{"formula": "P in a void of the film (site 3, with 1 Ti and 6 Si as neighbours) at a contact of amorphous Ti0.50Si0.50 on Si, sample 22", "xc": "HSE06+SOC", "segregation energy relative to the bulk [eV]": -0.545, "change in n-type Schottky barrier height [eV]": -0.119}